RPBE ΔSCF on r2SCAN+rVV10 geometries gives a surface W atom (bonded to H, 2 O and 10 W; 1.1 Å below the adsorbate-free surface's top heavy atom) beside the adsorbed product of the step N2H4 → NHNH2* + H* (N2H4 dissociates at a bond to H) on W(110), with half a layer of O in threefold hollows (2×1) (coverage 0.88 per nm²) (remark: its lab check passed, but had no case like this; the product may have lower forms) a core-level W 4f7/2 binding energy (from the Fermi level, calibrated to one measured line) of 31.78 eV and a core-level W 4f7/2 binding-energy shift (relative to the substrate's own line) of 0.39 eV.